At the transition-state theory on optB88-vdW//r2SCAN+rVV10 level, the reaction Hf(OtBu)4 → C16H35HfO4* + H* (by C-H scission; Hf(OtBu)4 = tetrakis(tert-butoxo)hafnium) at a full inhibitor layer of butylphosphonic acid (bound by BuPO3H2 → PC4H10O3* + ½ H2; 5.7 per nm²) on bare Ru(0001) surface (1.57 nm² cell, gas at 10 Pa) (remark: not checked against measurements; a surface atom is drawn up, over an unknown barrier; from a constrained structure, not a true saddle; its electronic state is in doubt; the final products' energy is unknown; the reference layer relaxed to a lower form; with estimated vibrations) shows a log10 of the net rate per site in s⁻¹ at 150 °C, for this reaction in the absence of competing ones of -96.0, a log10 of the net rate per site in s⁻¹ at 250 °C, for this reaction in the absence of competing ones of -78.7 and a log10 of the net rate per site in s⁻¹ at 350 °C, for this reaction in the absence of competing ones of -67.0.

At the transition-state theory on r2SCAN+rVV10 level, the reaction RuO4 → RuO3* + O* at a full inhibitor layer of 1-hexyne (bound by BuCCH → C6H9* + ½ H2; 6.1 per nm²), less one molecule per cell, on bare Cu(111) surface (1.48 nm² cell, gas at 10 Pa) (remark: not checked against measurements; from a constrained structure, not a true saddle; the product can fall back, so it assumes a further step that takes 1 s; with estimated vibrations) shows a log10 of the net rate per site in s⁻¹ at 150 °C, for this reaction in the absence of competing ones of -3.6, a log10 of the net rate per site in s⁻¹ at 250 °C, for this reaction in the absence of competing ones of -2.8 and a log10 of the net rate per site in s⁻¹ at 350 °C, for this reaction in the absence of competing ones of -2.2.

At the transition-state theory on rev-vdW-DF2//r2SCAN+rVV10 level, the reaction SiMe3(NEt2) → C7H18NSi* + H* (by C-H scission; SiMe3(NEt2) = (diethylamino)trimethylsilane) on bare W(110) (1.13 nm² cell, gas at 10 Pa) (remark: this method missed its lab check on sticking probabilities; assumes that the H is carried off) shows a log10 of the net rate per site in s⁻¹ at 150 °C, for this reaction in the absence of competing ones of 3.9, a log10 of the net rate per site in s⁻¹ at 250 °C, for this reaction in the absence of competing ones of 2.6, a log10 of the net rate per site in s⁻¹ at 350 °C, for this reaction in the absence of competing ones of 1.7 and a log10 of the net rate per site in s⁻¹ at 450 °C, for this reaction in the absence of competing ones of 1.1.

At the transition-state theory on ωB97M-V//r2SCAN+rVV10 level, the reaction O-[C4H12NSi]* + Hf(NEtMe)4 → O-Hf(NEtMe)3* + [C4H12NSi]NEtMe (Hf(NEtMe)4 = tetrakis(ethylmethylamido)hafnium) at a full inhibitor layer of bis(dimethylamino)dimethylsilane (bound by SiMe2(NMe2)2 + H* → SiC4H12N* + C2H7N; 2.1 per nm²) on amorphous SiO2 surface bearing 4.1 OH groups per nm² (1.45 nm² cell, gas at 10 Pa) (remark: not checked against measurements; an unconfirmed saddle; one patch of a glass that a learned potential made; the separated products may be too high; the slab has a lower form; with estimated vibrations) shows a log10 of the net rate per site in s⁻¹ at 150 °C, for this reaction in the absence of competing ones of -24.4, a log10 of the net rate per site in s⁻¹ at 250 °C, for this reaction in the absence of competing ones of -21.3 and a log10 of the net rate per site in s⁻¹ at 350 °C, for this reaction in the absence of competing ones of -19.1.

At the transition-state theory on r2SCAN+rVV10 level, the reaction [C2H5O]* + Ru(EtCp)(dmpd) → dmpd* + [C2H5O]Ru(EtCp) (Ru(EtCp)(dmpd) = (2,4-dimethylpentadienyl)(ethylcyclopentadienyl)ruthenium) at a full inhibitor layer of ethanol (bound by EtOH → C2H5O* + ½ H2; 6.7 per nm²), less one molecule per cell, on clean (100) surface of TiN (1.78 nm² cell, gas at 10 Pa) (remark: not checked against measurements; from a constrained structure, not a true saddle; the final products' energy is unknown; with estimated vibrations) shows a log10 of the net rate per site in s⁻¹ at 150 °C, for this reaction in the absence of competing ones of -58.7, a log10 of the net rate per site in s⁻¹ at 250 °C, for this reaction in the absence of competing ones of -47.8 and a log10 of the net rate per site in s⁻¹ at 350 °C, for this reaction in the absence of competing ones of -40.3.

At the transition-state theory on ωB97M-V//r2SCAN+rVV10 level, the reaction N-H* + MoO2Cl2 → N-MoO2Cl* + HCl at a full inhibitor layer of CF3COOH (bound by CF3COOH + NH2* → C2O2F3* + NH3; 3.4 per nm²), less one molecule per cell, on amorphous Si3N4 with 4.3×10¹⁴ cm⁻² NH2 and 4.3×10¹⁴ cm⁻² NH (1.16 nm² cell, gas at 10 Pa) (remark: not checked against measurements; its edge-sharing tetrahedra may be unusually reactive; one patch of a glass that a learned potential made; the slab has a lower form; with estimated vibrations) shows a log10 of the net rate per site in s⁻¹ at 250 °C, for this reaction in the absence of competing ones of -2.4, a log10 of the net rate per site in s⁻¹ at 400 °C, for this reaction in the absence of competing ones of -2.0 and a log10 of the net rate per site in s⁻¹ at 550 °C, for this reaction in the absence of competing ones of -1.8.

According to transition-state theory on HSE06-D3(BJ)//r2SCAN+rVV10, the reaction O-H* + MoCl5 → O-MoCl4* + HCl at a full inhibitor layer of benzotriazole (bound by benzotriazole + OH* → C6H4N3* + H2O; 3.6 per nm²) on amorphous Al2O3 surface bearing 7.2 OH groups per nm² (1.11 nm² cell, gas at 10 Pa) (remark: not checked against measurements; a structure isn't fully relaxed; from a constrained structure, not a true saddle; one patch of a glass that a learned potential made; the final products' energy is unknown; the slab has a lower form; with estimated vibrations) has a log10 of the net rate per site in s⁻¹ at 250 °C, for this reaction in the absence of competing ones of -35.1, a log10 of the net rate per site in s⁻¹ at 400 °C, for this reaction in the absence of competing ones of -27.8 and a log10 of the net rate per site in s⁻¹ at 550 °C, for this reaction in the absence of competing ones of -23.2.

At the transition-state theory on HSE06-D3(BJ)//r2SCAN+rVV10 level, the reaction O-H* + HfCp2Cl2 → O-Hf(C5H5)Cl2* + CpH (HfCp2Cl2 = dichlorobis(cyclopentadienyl)hafnium) at a full inhibitor layer of (dimethylamino)trimethylsilane (bound by SiMe3(NMe2) + H* → SiC3H9* + C2H7N; 2.5 per nm²) on amorphous HfO2 with 6.7 OH per nm² (1.19 nm² cell, gas at 10 Pa) (remark: not checked against measurements; from a constrained structure, not a true saddle; one patch of a glass that a learned potential made; other bonds change too; with estimated vibrations) shows a log10 of the net rate per site in s⁻¹ at 150 °C, for this reaction in the absence of competing ones of -27.2, a log10 of the net rate per site in s⁻¹ at 250 °C, for this reaction in the absence of competing ones of -22.4 and a log10 of the net rate per site in s⁻¹ at 350 °C, for this reaction in the absence of competing ones of -19.2.

At the transition-state theory on r2SCAN+rVV10 level, the reaction [C3H5O]* + MoCl5 → Cl* + [C3H5O]MoCl4* at a full inhibitor layer of acetone (bound by acetone → C3H5O* + ½ H2; 4.6 per nm²) on bare Mo(110) surface (1.54 nm² cell, gas at 10 Pa) (remark: not checked against measurements; each molecule is taken to wait as the bound ion; from a constrained structure, not a true saddle; the adsorbed precursor is ionized, so this holds only at about one per cell; the product can fall back, so it assumes a further step that takes 1 s; the top may be a constrained point on the way into the layer; with estimated vibrations) shows a log10 of the net rate per site in s⁻¹ at 250 °C, for this reaction in the absence of competing ones of 0.9, a log10 of the net rate per site in s⁻¹ at 400 °C, for this reaction in the absence of competing ones of 0.2 and a log10 of the net rate per site in s⁻¹ at 550 °C, for this reaction in the absence of competing ones of -2.0.